{"formula": "Q³ α-cristobalite SiO2(101) surface (4.9 SiOH nm⁻²)", "case": "band of the Si-O stretch of OH bonded to Si (mixed with the motion of the slab's own bonds; one mode per cell) at the reacting site after the step O-HfBr3* + H2S → O-HfBr2(SH)* + HBr (earlier: HfBr4 binds at O-H and loses Br as HBr), cell area 1.6 nm²", "xc": "HSE06-D3(BJ)", "remark": "such values missed their lab check in r2SCAN+rVV10; the product may have lower forms", "harmonic wavenumber [cm-1]": 959}
{"formula": "HfO2", "sg": "Pca21", "case": "C on O's site next to Si on Hf's site, charge +1, spin 1/2, on the O site with 4 Hf at a mean 2.18 Å, about C1 symmetry", "xc": "PBEsol on HSE06 geometries", "remark": "the electron may be partly the host's own", "net spin on all the C atoms [electrons]": 0.66, "net spin on all the Hf atoms [electrons]": 0.07, "net spin on all the O atoms [electrons]": 0.25, "net spin on all the Si atoms [electrons]": 0.02}
{"formula": "α-Al2O3", "case": "V_O-F_O, net magnetization 0 μB (q = -1), 1 μB (q = -2)", "xc": "HSE06 + one-dimensional multiphonon theory", "remark": "the same atoms are lower as another defect; such values missed their lab check badly, and real capture can be far faster", "direct multiphonon capture cross-section at 300 K (electron capture at charge -1) [cm²]": 7.5e-21, "direct multiphonon capture cross-section at 150 K (electron capture at charge -1) [cm²]": 8.3e-23, "direct multiphonon capture cross-section at 450 K (electron capture at charge -1) [cm²]": 1e-19, "direct multiphonon capture coefficient at 300 K (electron capture at charge -1) [cm³/s]": 1.4e-13, "activation energy of the capture cross-section near 300 K (electron capture at charge -1) [eV]": 0.18}
{"formula": "Si-I", "case": "O_i-Au_Si, net magnetization 0 μB (q = +1), 1 μB (q = 0)", "xc": "HISS", "remark": "such barriers missed their lab check, and real ones can be far lower", "Marcus capture barrier (electron capture at charge +1) [eV]": 1.86, "Marcus capture barrier (hole capture at charge 0) [eV]": 0.12}